{"formula": "monoclinic MgCdZn₄Te₆", "sg": "Cm", "xc": "LC-ωPBE", "computed minimum direct energy gap [eV]": 6.721}
{"formula": "Mg4Zn3O7", "sg": "R3m", "xc": "GGA-PBEsol", "computed minimum direct energy gap [eV]": 2.294}